Calculated properties

| crystal | system | method | remark | result |
|---|---|---|---|---|
| the reaction CFCO* → CF* + CO* on Ru(0001) | - | harmonic transition-state theory on r2SCAN+rVV10//rev-vdW-DF2 | the same calculation in rev-vdW-DF2 missed its lab check on barriers | log10 of the rate constant of the forward reaction in s⁻¹ at 200 °C 10.3; log10 of the rate constant of the forward reaction in s⁻¹ at 300 °C 10.8; log10 of the rate constant of the forward reaction in s⁻¹ at 400 °C 11.2; log10 of the site-normalized backward rate constant in s⁻¹ at unit coverages, 300 °C -1.9 |
| reaction MoO(acac)2(OH)* → MoO(acac)2* + OH* on Mo(110) | acac: acetylacetonate | harmonic transition-state theory on optB88-vdW//rev-vdW-DF2 | the same calculation in rev-vdW-DF2 missed its lab check on barriers | log10 of the rate constant of the forward reaction in s⁻¹ at 200 °C 6.5; log10 of the rate constant of the forward reaction in s⁻¹ at 300 °C 7.7; log10 of the rate constant of the forward reaction in s⁻¹ at 400 °C 8.5; log10 of the site-normalized backward rate constant in s⁻¹ at unit coverages, 300 °C 1.3 |
| BH3* + Cl* → BH2* + HCl* on Rh(211) | - | harmonic transition-state theory on r2SCAN+rVV10//rev-vdW-DF2 | the same calculation in rev-vdW-DF2 missed its lab check on barriers; probably too high; no saddle, and the path may rise further; the slab's lower magnetic state isn't used; a reactant or product has no intact minimum | log10 of the forward rate coefficient in s⁻¹ per surface site at 200 °C, for unit coverages of the reactants -4.3; log10 of the forward rate coefficient in s⁻¹ per surface site at 300 °C, for unit coverages of the reactants -0.9; log10 of the forward rate coefficient in s⁻¹ per surface site at 400 °C, for unit coverages of the reactants 1.5 |
| reaction acac* → CH3C(CH)O* + CH3CO* on Ir(111) | acac: acetylacetonate | harmonic transition-state theory on rev-vdW-DF2 | this method missed its lab check on barriers | log10 of the rate constant of the forward reaction in s⁻¹ at 200 °C 9.1; log10 of the rate constant of the forward reaction in s⁻¹ at 300 °C 9.8; log10 of the rate constant of the forward reaction in s⁻¹ at 400 °C 10.3; log10 of the site-normalized backward rate constant in s⁻¹ at unit coverages, 300 °C 2.1 |